Simulation summary

## La2ScPt3Si4 (P-4m2), neutral Sc-on-Pt antisite (5-fold site), 30-atom cell
HSE06 hybrid DFT results
electronic DOS in a window of about ±0.4 eV centered on the Fermi energy: 0.327 states/eV per atom

## TiNbGaC (No. 186)
r2SCAN meta-GGA results
electronic DOS in a window of about ±0.4 eV centered on the Fermi energy: 0.323 states/eV per atom